HSE06+D3(BJ)-ATM gives Y2Ga2AlInN6 [P1, no. 1] (P1 order with 50% unlike pairs) (remark: doubtful: it includes the strain energy of another functional's geometry) a ΔE relative to the P1 ordered structure (71% unlike pairs) of -4.556 meV per atom.